1. ZrPb2GeO6 (space group Amm2), -2.4% biaxial strain in the (100) plane: PET-MAD-S 1.6 (machine-learned potential) strain energy Es 7.319 meV/atom, half-trace of the in-plane stress tensor (compression negative) -3.715 GPa
2. Cr2LaB6 (space group Immm), on the lattice of ThCr2B6: r²SCAN average nearest-neighbor distance 1.971 Å, ⟨d⟩ from the La site to its 26 NNs 3.056 Å